DFT results

According to SevenNet-l3i5 (machine-learned potential), La9Pd4Pt2 (P1) has a volume of 28.3 Å3/atom.

At the WC level, a (110)-oriented surface of zinc-blende GaN (9.7 Å film) shows an ionization potential (IP) of 5.85 eV. Experiment gives GaN (P63mc) an ionisation energy of 7.5 eV (p-type; sum of electron affinity and band gap).

According to GGA-PBE, a (11-20)-oriented surface of TiMoC (P3m1, #156) (6.0 Å film) (remark: doubtful: it includes the strain energy of another functional's geometry) has an E_surf of 3.17 J/m2.

According to PBE0+D3(BJ), a freestanding sheet of Sc₂F₃Br₃ (R3, #146) (2 layers) (remark: doubtful) has an ionization potential (IP) of 6.38 eV.